First-principles data

* butanal adsorbed on dried amorphous SiO2, with strained, exposed Si and 1.4 free OH per nm², coverage 0.69 per nm², intact: r2SCAN+rVV10 (remark: one small patch, and a learned potential made the glass; the surface is metastable, as it has a lower form; at best metastable, as a reacted form is lower in r2SCAN+rVV10) distortion energy of the surface on adsorption 0.88 eV, adsorbate distortion energy 0.16 eV, interaction energy of adsorbate and substrate frozen in their adsorbed geometries -2.34 eV, Ec^nl contribution to E_ads -0.29 eV
* non-crystalline InGaZnO4, Zn atom (with a share of the trapped electrons; neighbours O at 2.08, 2.15, 2.22 and 2.23 Å; nearest metal In at 2.56 Å; 4.61 Å from the defect) at interstitial H (charge -1; as a hydroxyl; nearest metals Ga at 2.3 Å, In at 2.4 Å, Ga at 2.4 Å, Ga at 2.6 Å and In at 3.0 Å): LAK ΔSCF on r2SCAN geometries (remark: not checked against measurements; a learned potential made the glass; metals trap two of the electrons, and in HSE06 such forms are almost never as stable as charge +1; includes a lasting rearrangement of the glass; without the cell's charged background, about 0.2 eV higher per unit of positive charge) Zn 2p XPS binding energy shift vs. the mean over Zn atoms in the defect-free film 0.08 eV
* monoclinic HfO2, Ru_Hf center, M_tot = 2 μ_B at q = 0, M_tot = 1 μ_B at q = -1: HISS (remark: such values missed their lab check) vertical emission energy for radiative capture of an electron by the defect in charge state 0 2.52 eV, vertical defect-to-conduction-band transition energy, initial charge -1 4.37 eV
* diamond cubic Si, (N_i–Se_Si) defect complex, charge +1, atom: Se with 4 Si at 2.41 to 3.08 Å, part of the defect: PBEsol ΔSCF on r2SCAN geometries (remark: such values missed their lab check, which had only other elements; one k-point can split like atoms by about 0.3 eV; less sure, as charge may have moved towards the hole) Se 3d binding energy minus that of selenium substituting for silicon in charge state 0 0.38 eV
* HfF4 surface with (100) orientation, reaction Hf(CH3)2* + 2 F* → Hf vacancy + HfF2(CH3)2(g) at a top Hf atom (originally bonded to 6 F), 1.52 nm² slab cell: RPBE//r2SCAN+rVV10 (remark: not checked against measurements) energy required for desorption of the etch product 0.27 eV
* Ni(CH3CH(CH3)NCHCHNC(CH3)CH3)(iPr-dad) adsorbed on Ni/Si-terminated NiSi(111) precovered with 13.0 Si per nm², 1.54 nm² cell, iPr-dad: 1,4-diisopropyl-1,4-diazabutadiene: rev-vdW-DF2 (remark: this method missed its lab check on clean surfaces; the surface itself rearranges; the search may have missed a lower arrangement of the layer) energy of formation from Ni(s), CH4(g), NH3(g) and H2(g) 13.30 eV, change in adsorption energy relative to the clean surface (positive = weaker binding) 1.33 eV
* extra Ca atom in hydrogenated amorphous silicon carbide (SiC:H) with 42% H, electron chemical potential at midgap: r²SCAN (remark: not checked against measurements; the glass is a bond-switching model; no lower charge was tried) minimum-energy charge state q 0.00 e
* one added water molecule (whole or as two hydroxyls) in amorphous In-Ga oxide (In:Ga = 1:2), at a site beside a void where it rests at charge 0 as two hydroxyls, with O bonded to Ga at 1.85 Å, Ga at 2.02 Å, and O bonded to Ga at 1.84 Å, Ga at 1.87 Å: HSE06 (remark: a learned potential made the glass; not checked against measurements, and a related check on crystals missed; one site in one model) energy of the hydroxyl pair with respect to the undissociated molecule -1.39 eV
* amorphous 2:1:3 indium-gallium-zinc oxide, In atom (bonded to 5 O; 3.03 Å from the defect) at interstitial H (charge +1; as a hydroxyl; nearest metals Zn at 2.5 Å, In at 2.7 Å, In at 2.7 Å, In at 2.7 Å and Zn at 2.9 Å): r²SCAN (remark: such values missed their lab check, which had only other elements; a learned potential made the glass; includes a lasting rearrangement of the glass) ¹¹⁵In quadrupolar coupling constant C_Q 230 MHz, electric field gradient asymmetry parameter 0.83
* amorphous 1:3:6 indium-gallium-zinc oxide, O atom (neighbours Zn at 1.82 Å (which has 4 O), Zn at 1.89 Å (4 O), Zn at 1.91 Å (4 O); 2.63 Å from the defect) at an O vacancy (charge +2; the missing O was bonded to 1 Ga and 2 Zn; nearest metals Zn at 1.9 Å, Ga at 2.4 Å, Zn at 2.5 Å, Ga at 2.8 Å and Zn at 3.6 Å): LAK ΔSCF on r2SCAN geometries (remark: not checked against measurements; a learned potential made the glass; without the cell's charged background, about 0.2 eV higher per unit of positive charge) O 1s XPS binding energy shift vs. the mean over O atoms in the defect-free film -0.89 eV
* amorphous In-Ga-O with In:Ga = 3:1, In atom (neighbours O at 2.07, 2.10, 2.11, 2.19 and 2.23 Å; nearest metal In at 3.22 Å; 2.44 Å from the defect) at interstitial H (charge +1; as a hydroxyl; nearest metals In at 2.4 Å, Ga at 2.6 Å, In at 2.7 Å, In at 2.9 Å and Ga at 3.2 Å): HSE06 ΔSCF on r2SCAN geometries (remark: not checked against measurements; a learned potential made the glass; without the cell's charged background, about 0.2 eV higher per unit of positive charge) In 3d XPS binding energy shift vs. the mean over In atoms in the defect-free film 0.71 eV
* clean Si0.75Ge0.25(001)-2×1, band of the antisymmetric Ge-H stretch of GeH3 bonded to Si (one mode per cell) at the reacting site after the step GeH4(g) → GeH3* + H* (at the two atoms of one dimer (bare Si and bare Si)), 2.4 nm² cell: r2SCAN+rVV10 (remark: the product may have lower forms) d_avg of the bonds involved in the stretching mode 1.529 Å, bond-parallel Cartesian force constant k∥ between the two bonded atoms 15.8 eV/Å²
* single Ge_Al defect in the first atomic layer of RuAl(110) (Al/Ru termination): r2SCAN+rVV10 on rescaled rev-vdW-DF2 geometries (remark: the same calculation in rev-vdW-DF2 missed its lab check on pure metals; the slab may have a lower magnetic state) E_sub (Ge replacing Al, solid Ge and Al as references) -0.07 eV, E_segr from a like site at 4.2 Å depth to this site (negative if exothermic) -0.54 eV
* Mn at the Σ5 [001] symmetric tilt grain boundary with (310) boundary plane in fcc Cu, substitutional at Cu site, 4.95 solute atoms/nm²: PBEsol magnetic moment of the Mn impurity 3.81 μ_B
* bare Ru(0001) slab, reaction MoO2Cl2 → MoOCl2* + O* at a full inhibitor layer of acetic acid (bound by AcOH → C2H3O2* + ½ H2; 7.6 per nm²), 1.57 nm² slab cell, gas phase at 10 Pa: transition-state theory on r2SCAN+rVV10 (remark: not checked against measurements; the adsorbed precursor is ionized, so this holds only at about one per cell; the inhibitors move aside, over an unknown barrier; with estimated vibrations) log10 of the prefactor of the reaction from the adsorbed state in s⁻¹ at 400 °C 12.3, log10 of the rate constant from the adsorbed state in s⁻¹ at 400 °C -4.9
* 180-degree domain wall lying in (100) in ferroelectric Pca21 Hf0.5Zr0.5O2, with the tetragonal pattern kept and the polar layers in register, cations ordered in planes that alternate along c, at -3% biaxial strain across the polar axis: LDA on r2SCAN+rVV10 geometries (remark: not checked against measurements; the cell's two walls differ) domain wall formation energy per unit area 281.1 mJ/m², domain-wall migration barrier for a one-step shift of the whole wall, with O staying in its cation tetrahedron 67.3 mJ/m²